Computed values

amorphous 2:2:1 indium-gallium-zinc oxide, O atom (bonded to 1 In, 1 Ga and 2 Zn at 1.89 to 2.33 Å), non-defective cell, melt-quench realization 2 by LAK on r²SCAN geometries (remark: such values missed their lab check; a learned potential made the glass) => quadrupole coupling C_Q of ¹⁷O 1.78 MHz
a-InGaZnO4 (cooling rate 270 K/ps), O atom (bonded to 1 In, 1 Ga and 1 Zn; 3.89 Å from the defect) at interstitial H (charge -1; as H on metal; nearest metals Zn at 1.7 Å, In at 1.8 Å, Zn at 2.9 Å, Ga at 3.2 Å and In at 3.4 Å) by r2SCAN (remark: not checked against measurements; a learned potential made the glass; usually not the lowest form at this charge; includes a lasting rearrangement of the glass; without the cell's charged background, about 0.2 eV higher per unit of positive charge; with the core hole its sign may differ) => initial-state O 1s binding-energy shift (relative to its element's mean in the defect-free film) -0.12 eV, initial-state O 1s binding-energy shift (relative to the same atom without the defect) 0.14 eV
amorphous Si3N4 film surface with NH2 and NH site densities of 4.3 and 4.3 nm⁻², respectively, reaction N-H* + Ru(tmm)(CO)3 → N-Ru(CO)3(tmm·H)* (Ru(tmm)(CO)3 = tricarbonyl(trimethylenemethane)ruthenium) at a full inhibitor layer of HCOOH (bound by HCOOH + NH2* → CHO2* + NH3; 4.3 per nm²), less one molecule per cell,, slab cell with a surface area of 1.16 nm² by optB88-vdW//r²SCAN+rVV10 (remark: not checked against measurements; from a constrained structure, not a true saddle; its edge-sharing tetrahedra may be unusually reactive; one patch of a glass that a learned potential made; the slab has a lower form; the true top may be higher) => transition-state energy (relative to the separated reactants) 0.55 eV, activation barrier (from the adsorbed state) 1.34 eV, shift of the transition-state energy by the inhibitor (inhibited less uninhibited surface, each at its best site) 0.42 eV
polar orthorhombic (Pca21) HfO2, (011) film at -1% biaxial strain, single domain, axis 1 the long one and 3 along the polarization as counted from fluorite by LDA (remark: not checked against measurements) => elastic constant C11 460 GPa, elastic constant C22 436 GPa, elastic constant C33 411 GPa, elastic constant C23 149 GPa, elastic constant C13 149 GPa, elastic constant C12 190 GPa
Si, interstitial nickel next to nitrogen on a lattice site, charge +1, Cs symmetry, local vibrational mode: the only one found about its light atoms by HSE06 at r²SCAN's lattice (remark: the structure may be metastable in r2SCAN; further local modes may be missing) => harmonic wavenumber (64-site cell, one k-point) 653 cm-1
rutile TiO2, gold-on-titanium substitution by r²SCAN with HSE06 band edges (remark: spin-orbit coupling matters here, and is left out; less sure for a partly filled d or f shell; the host's gap is unsure) => transition level above valence band (+1/-1) 1.66 eV, transition level below conduction band (+1/-1) 1.72 eV
rutile TiO2 with 2 Er for Ti and 1 O vacancy in 8 formula units, lowest arrangement found, stress-free, space group Imm2 by r²SCAN+rVV10 (remark: not checked against measurements) => effective coordination number of Er 5.9, largest displacement of Er from its ideal site 0.14 Å, largest displacement of O from its ideal site 0.24 Å
electron-impact ion-pair formation from gas-phase Zr(SH)4 yielding Zr(SH)3⁺ and SH⁻ by CCSD(T)//ωB97X-D3(BJ) (remark: not checked against measurements) => thermochemical threshold energy at 0 K 8.59 eV
amorphous HfO2 on monolayer WS2, Hf atom (bonded to 6 O at 1.96 to 2.34 Å; 2.2 Å into the amorphous HfO2 from the interface) in a stack by HSE06 on HSE06+D3(BJ) geometries (remark: one small model of the interface) => intrinsic-atomic-orbital (IAO) charge of Hf (ground state) 1.56 e
gaseous ScCp, name: (cyclopentadienyl)scandium by ωB97M-V//ωB97X-D3(BJ) => change in the cation's energy on relaxing from the neutral's geometry -0.06 eV, change in the anion's energy on relaxing from the neutral's geometry -0.06 eV
MoOCl4 adsorbed on Mo(110) precovered with 5.3 NH per nm², 1.12 nm² cell by rev-vdW-DF2 (remark: the layer rearranges into a higher form than its reference, and a lower one may exist; a pose with a barely broken bond is lower; an adsorbed state may be short-lived; it may split as it lands) => net Bader charge on the adsorbate -2.37 e, work function change on adsorption 1.24 eV, highest harmonic wavenumber of the adsorbate 477 cm-1
(101)-oriented α-cristobalite SiO2 with 4.9 single surface silanol groups per square nanometer, etch step (*O)3Zr(OH) + HF(g) → (*O)3ZrF + H2O(g) (HF replacing OH; Zr in place of the reacting Si atom), 1.63 nm² slab model by HSE06-D3(BJ)//r²SCAN+rVV10 with a ωB97M-V cluster correction (remark: r2SCAN+rVV10 missed its lab check on barriers; a barrierless path may exist; a higher saddle may lie on the way; the saddle covers only a later part of the step; the saddle covers only part of the step) => reverse barrier (from the adsorbed products) 0.03 eV